Simulation summary

At the LAK with a full core hole on r²SCAN geometries level, an O atom (neighbours Zn at 1.92 Å (which has 4 O), Zn at 2.02 Å (5 O), In at 2.15 Å (5 O), In at 2.23 Å (6 O)) in amorphous In-Zn oxide (In:Zn = 2:1) (defect-free, quenched sample 7, 1 eV broadening, energy scale calibrated to ZnO's measured peak) (remark: not checked against measurements; a learned potential made the glass) shows a σ_peak (O K-edge absorption, 1st of 4 peaks) of 0.88 Mb, a X-ray absorption cross-section σ at the 2nd of 4 O K-edge peaks of 0.79 Mb, an O K-edge absorption cross section at the 3rd of 4 peaks of 0.75 Mb and a peak absorption cross section σ_peak at the oxygen K edge (4th peak out of 4) of 0.34 Mb.
At the r²SCAN+rVV10//rev-vdW-DF2 level, the reaction Rh(acac)3* → Rh(CH3C(O)CC(CH3)O)(acac)2* + H* on Al/Rh-terminated RhAl(110) (acac: acetylacetonate) (remark: this method puts whole depositions too far uphill; the surface itself rearranges; close to its periodic image, so may depend on the cell's size) shows a ΔrE for separately adsorbed species of -1.80 eV.
According to rev-vdW-DF2, the band of the O-H stretch of hydrogen-bonded OH bonded to two Zn (one mode per cell) at the reacting site before the step O-SiH2(NEt2)* + H2O → O-SiH2(OH)* + HNEt2 (earlier: SiH2(NEt2)2 binds at O-H and loses NEt2 as HNEt2) on a-InGaZnO4 (6.9 OH/nm²) (1.2 nm² cell) (remark: one small patch, and a learned potential made the glass) has a mean internuclear distance r of the bonds taking part in the stretch of 0.985 Å.
At the DFT (r2SCAN) level, Zn in solid solution in titanium monosilicide in Pnma (rich limits set by the pure elements or spontaneous vacancies, ignoring other compounds) (remark: not checked against measurements) shows an activation energy for interstitial diffusion at equilibrium under Ti-rich conditions, referenced to the most stable site of 6.36 eV and an activation energy for interstitial diffusion at equilibrium under Si-rich conditions, referenced to the most stable site of 4.75 eV.
At the RPBE at r²SCAN's lattice level, the Cl_O–H_i center in red copper oxide in Pn-3m (charge -2, C1 symmetry) (remark: the structure may be metastable in r2SCAN) shows a d_min(H–Cu) at the defect of 1.557 Å.
According to r²SCAN ΔSCF on r²SCAN+rVV10 geometries, a C atom (in C12H29N3Ta; bonded to 2 H, N and C; one of 4 alike) of the adsorbed product of the step O-H* + Ta(NtBu)(NEt2)3 → O-Ta(NtBu)(NEt2)2* + HNEt2 on amorphous HfO2 with 6.7 OH per nm² (coverage 0.84 per nm²) (remark: its lab check passed, but had no case like this; one small patch, and a learned potential made the glass; the product may have lower forms) has a binding energy Eb of the carbon 1s level with respect to the vacuum level of the surface without adsorbates (calibrated to one measured line) of 289.99 eV.
According to vdW-DF2, atomic N adsorbed on bare WC(0001), ending in W (coverage 1.14 per nm²) has a shortest N-W bond length between adsorbate and surface of 2.04 Å.
According to DD-PBE0 on HSE06 geometries, the Ga_Mg–Li_Mg center in magnesium monoxide in Fm-3m (charge -1, spin 1/2, about C2v symmetry, nucleus: Li with 6 O at 2.10 to 2.21 Å, part of the defect, 2.9 Å from the atom with the most spin) (remark: this charge is never the stable one) has an isotropic hyperfine constant a(⁷Li) of 0.66 MHz, a ⁷Li dipolar hyperfine coupling T (A∥ = a_iso + 2T) of 0.55 MHz, a quadrupole coupling constant χ(⁷Li) of -0.04 MHz and a spin density integrated over the atom's Voronoi cell of 0.000 electrons.
At the LC-ωPBE-D3(BJ)/SMD//B3LYP-D4 level, cleavage of the Si–O bond in Si(CH3)2(OH)-OSiH3, a molecular model of low-k organosilicate glass, by aqueous H3PO4 + H3O⁺ (3 further explicit waters, etchant at 1 mol/L, its parts already together, direct path with no adduct) (remark: this method missed its lab check) shows a free energy of the pre-reaction complex with respect to the isolated reactants at 25 °C of 16.6 kJ/mol, an activation free energy with respect to the isolated reactants at 25 °C (Si–O scission with new Si–O bond formation and 2 H transfers) of 85.1 kJ/mol and a ΔG of the product complex vs. separated reactants (25 °C) of 26.5 kJ/mol.
According to DFT (r2SCAN), carbon substituting for oxygen near the interface of amorphous SiO2 on amorphous InGaZnO4, model 2 (1.7 Å into the amorphous SiO2 from interface 1) (remark: one site in one model; includes a wider rearrangement of the stack; an unsure charge correction; the same calculation in HSE06 missed its lab check) has a (+4/+1) charge transition level above the a-InGaZnO4 VBM of 1.06 eV.
At the DFT (r2SCAN) level, the Be_B–V_N center in hexagonal boron nitride (at the measured lattice, charge +2, atom: B with 2 N at 1.33 to 1.34 Å, 1.9 Å from the defect) shows a B Bader charge q (ground state) of 2.14 e and a defect-induced change in the Bader charge on boron of -0.08 e.
According to RPBE//r²SCAN+rVV10, the etch step H(g) → H (on the site's neighbour Si), with none of the surface's bonds parted (the first reaction of H• near the Si-Si back bond of (*Si)2SiCl2; once the site has reacted with 1 Cl2) on (2×1)-reconstructed Si0.5Ge0.5(100) surface with each dimer atom terminated by one chlorine atom (near the site: one Si that starts bonded to Si at 2.33, Si at 2.35, Si at 2.35 and Ge at 2.41 Å, 1.22 nm² cell) (remark: r2SCAN+rVV10 missed its lab check on barriers; another bond may react more easily; includes the strain of a crowded layer; one random arrangement of the alloy; semilocal DFT tends to lower or remove radicals' barriers; the saddle may be that of another motion) has an intrinsic activation barrier (referenced to the adsorbed reactants) of 0.24 eV, an ETS (relative to separated reactants) of 0.31 eV, a reverse activation energy of 0.97 eV and an effective activation energy Ea,eff (greatest rise from any state to any later state) of 0.31 eV.
At the optB88-vdW//rev-vdW-DF2 level, *Rh(CH2CHCH2)3 → *Rh(CH2CHCH2)2 + *CH2CHCH2 on Rh(111) (CH2CHCH2 precoverage 1.9 nm⁻²) (1.57 nm² cell) (remark: the same calculation in rev-vdW-DF2 missed its lab check on clean surfaces' barriers; the barrier may be far too high, as the path may not begin at the reactant's lowest pose; DFT didn't follow the whole path) shows a barrier height from the adsorbed reactant to the transition state of 0.61 eV.
At the HSE06 on r²SCAN geometries level, an O atom (bonded to 2 Ga and 1 Zn; to 2 Ga and 2 Zn without the defect; 2.55 Å from the defect) at interstitial H (charge +1; as a hydroxyl; nearest metals Ga at 2.5 Å, Zn at 2.6 Å, Zn at 2.7 Å, Ga at 2.8 Å and Zn at 3.0 Å) in amorphous Ga-Zn oxide (Ga:Zn = 1:2) (remark: such values missed their lab check; a learned potential made the glass; includes a lasting rearrangement of the glass) shows a nuclear quadrupole coupling constant C_Q of ¹⁷O of 3.65 MHz.
At the PBEsol ΔSCF on HSE06 geometries level, a Si atom (bonded to 1 N at 1.87 Å and 3 Si at 2.42 to 2.45 Å; bonded to the added N; 1.8 Å into the Si from the interface) at a Si dangling bond (backed by three Si, a centre of the Pb family) with N in place of the Si (charge 0; 0.8 Å into the Si from the interface) in a stack of Si(001) with an overlayer of Si4O5N2 (remark: atoms' shifts narrowly missed their lab check; one small model of the interface; the frozen core made Si's shifts 12% too large in test molecules) shows a Si 2p core-level shift (CLS) referenced to the same atom in the defect-free cell of 0.97 eV, a Si 2p chemical shift due to initial-state effects, relative to the same atom in the defect-free system of 0.97 eV and a screening part of the defect-induced Si 2p core-level shift (same atom, with vs. without the defect) of 0.00 eV.
At the LAK with a full core hole on r²SCAN geometries level, an O atom (of a hydroxyl; neighbours Ga at 1.87 Å (which has 4 O), In at 2.18 Å (5 O); H at 0.990 Å; 0.99 Å from the defect) at interstitial H (charge +1; as a hydroxyl; nearest metals In at 2.5 Å, Ga at 2.5 Å, Zn at 2.9 Å, In at 2.9 Å and In at 3.1 Å) in amorphous InGaZnO_x (In/Ga/Zn molar ratio 5/1/3) (remark: such values missed their lab check; a learned potential made the glass; includes a lasting rearrangement of the glass) shows an O K-edge XAS onset shift vs. the same atom in the defect-free structure of 2.03 eV and a shift of the intensity-weighted mean energy of the O K-edge absorption vs. the same atom with the defect absent of 1.33 eV.